DFT results

According to PBEsol, a (100)-oriented tetragonal Ba1 Ga2 In2 surface (I4/mmm) (slab thickness = 7.1 Å) has a surface energy σ of 0.71 J/m².
At the WC level, a (100)-oriented tetragonal Ga2 Hf1 Ti2 surface (P4/mbm) (slab thickness = 3.6 Å) (remark: doubtful: it includes the strain energy of another functional's geometry) shows a surface energy σ of 2.19 J/m².
At the LDA level, a (100)-oriented tetragonal Ba2 Bi1 surface (I4/mmm) (slab thickness = 10.4 Å) (remark: doubtful: it includes the strain energy of another functional's geometry) shows a surface energy σ of 0.62 J/m².
According to HSE06, a (101)-oriented tetragonal N2 O1 Zr2 surface (I4/mmm) (slab thickness = 11.3 Å) has a surface energy σ of 1.03 J/m².
According to MACE-MPA-0 (machine-learned potential), the (100) surface of PbB2Se4 (I422) (3.7 Å film) has a surface energy σ of 0.25 J/m².
At the r2SCAN+rVV10 level, a (110)-oriented tetragonal Ag1 Co1 Ti4 surface (P4/mmm) (slab thickness = 8.3 Å) (remark: doubtful: it includes the strain energy of another functional's geometry) shows a surface energy σ of 2.20 J/m².
According to PBEsol, the (001) surface of LuNiAl2 (Cmcm) (10.2 Å film) has a surface energy σ of 2.01 J/m².
According to PET-OMAD-S (machine-learned potential), a (10-10)-oriented hexagonal Sc6 Si1 Sn2 surface (P-62m) (slab thickness = 19.9 Å) has a surface energy σ of 1.30 J/m².
In experiments on Ag (Fm-3m), the mean surface energy is 1.13 J/m². According to PET-MAD-S 1.6 (machine-learned potential), a (311)-oriented Ag surface (slab thickness = 12.2 Å) has a surface energy σ of 1.09 J/m².
According to MS-B86bl, a (11-20)-oriented hexagonal Hf1 Si2 surface (P6222) (slab thickness = 10.6 Å) (remark: doubtful: it includes the strain energy of another functional's geometry) has a surface energy σ of 1.79 J/m².
According to r2SCAN, a (001)-oriented cubic Pd12 W1 surface (Im-3) (slab thickness = 7.3 Å) has a surface energy σ of 1.81 J/m².
At the HISS+SOC level, a (11-20)-oriented rhombohedral Ag1 Sc1 Te2 surface (R3m) (slab thickness = 6.3 Å) (remark: doubtful: it includes the strain energy of another functional's geometry) shows a surface energy σ of 0.44 J/m².
According to PET-MAD-S 1.6 (machine-learned potential), a (110)-oriented tetragonal Ir4 Sc3 Ti1 surface (P4/mmm) (slab thickness = 6.6 Å) has a surface energy σ of 2.12 J/m².
According to PBEsol, the (100) surface of CdSn4Te5 (I4) (9.8 Å film) has a surface energy σ of 0.30 J/m².
According to r2SCAN+D3(BJ)+SOC, a (11-20)-oriented trigonal Hg1 S1 Te3 Zn3 surface (P3m1) (slab thickness = 10.6 Å) (remark: doubtful: it includes the strain energy of another functional's geometry) has a surface energy σ of 0.23 J/m².
According to r2SCAN, the (11-20) surface of Y5CN4 (R-3m) (6.9 Å film) has a surface energy σ of 2.09 J/m².
According to vdW-DF2, a (100)-oriented monoclinic Co4 Ni1 surface (C2/m) (slab thickness = 10.6 Å) (remark: doubtful: it includes the strain energy of another functional's geometry) has a surface energy σ of 2.00 J/m².
At the MACE-MPA-0 (machine-learned potential) level, the (110) surface of TiMnFeAl (F-43m) (6.2 Å film) shows a surface energy σ of 2.20 J/m².
According to SevenNet-0+D3(BJ) (machine-learned potential), a (010)-oriented orthorhombic Cd2 Hg1 S3 surface (Cmc21) (slab thickness = 3.6 Å) has a surface energy σ of 0.36 J/m².
At the LDA level, the (100) surface of CsHgBrI2 (P21/m) (7.8 Å film) (remark: doubtful: it includes the strain energy of another functional's geometry) shows a surface energy σ of 0.07 J/m².
According to PBEsol, a (10-10)-oriented hexagonal Co1 O1 surface (P63mc) (slab thickness = 7.0 Å) (remark: not the ground state) has a surface energy σ of 0.45 J/m².
According to LDA, the (10-10) surface of In6N3PAs2 (P31m) (17.3 Å film) (remark: doubtful: it includes the strain energy of another functional's geometry) has a surface energy σ of 0.24 J/m².
According to PBEsol+D3(BJ), a (11-20)-oriented trigonal ordered InP0.75As0.25 surface (P3m1) (slab thickness = 10.5 Å) (remark: doubtful: it includes the strain energy of another functional's geometry) has a surface energy σ of 0.84 J/m².
At the HSE06 level, the (110) surface of NbAlC (P4/nmm) (4.4 Å film) (remark: doubtful: it includes the strain energy of another functional's geometry) shows a surface energy σ of 1.36 J/m².